Relaxed structures from a DFT study of a free-standing 0.66 nm thick (001) film of Al3Hf (I4/mmm); D022 structure, 3 atomic layers, both faces Al-terminated

They can include metastable forms, forms that only their symmetry keeps from distorting, and reference structures, such as a clean host or a free molecule. Many lattices were held, and may come from another functional.

A film (5 Al and 1 Hf atoms), relaxed in PBEsol:
6
Lattice="3.919 0 0 0 3.919 0 0 0 19.4" pbc="T T F"
Al 1.959 0 7.596
Al 0 1.959 7.596
Hf 0 0 9.7
Al 1.959 1.959 9.7
Al 1.959 0 11.804
Al 0 1.959 11.804

A film (5 Al and 1 Hf atoms), relaxed in r2SCAN:
6
Lattice="3.919 0 0 0 3.919 0 0 0 19.4" pbc="T T F"
Al 1.959 0 7.596
Al 0 1.959 7.596
Hf 0 0 9.7
Al 1.959 1.959 9.7
Al 1.959 0 11.804
Al 0 1.959 11.804
